Calculated properties

At the PET-OMat-S (machine-learned potential) level, ordered ZrS1.2Te0.8 (P3m1, trigonal) (remark: doubtful: it includes the strain energy of another functional's geometry) shows a ΔH_f of -1.28 eV atom⁻¹.